Computed values

Ti3Ta4Ni19Te2 in No. 115 by r2SCAN → ρ 9.77 g/cm^3, formation energy ΔE_cp relative to the most competing phases 53 meV/atom, cohesive energy 5.33 eV per atom, electronic DOS g(E_F) 0.43 per eV per atom
CoSn3 in No. 64 by r2SCAN → net spin moment 0.00 μB/atom
In2GaAs3 in No. 36 by the study of doping limits (r2SCAN+rVV10, against HSE06's band edges) → p-type doping limit relative to the valence band maximum -0.83 eV, depth of the n-type pinning level below the bottom of the conduction band -0.80 eV
GaAl2As3 in No. 9 by r2SCAN → computed energy band gap 1.79 eV
zinc(II) iodide (ZnI2) in No. 1 by HSE06 → computed minimum vertical gap between the valence and conduction bands 3.45 eV, computed energy gap including spin-orbit interaction 3.13 eV [measured: ZnI2 (I41/acd): band gap = 4.75 eV]
KScS2 in R-3m by r2SCAN → computed energy band gap 2.13 eV
BaEuO2 in No. 166, (0001) face by r2SCAN → work function φ 2.58 eV
Ru5Si4 in No. 62 by r2SCAN → ρ 9.01 g/cm^3, formation energy ΔE_cp relative to the most competing phases 6 meV/atom, cohesive energy 6.15 eV per atom, electronic DOS g(E_F) 0.33 per eV per atom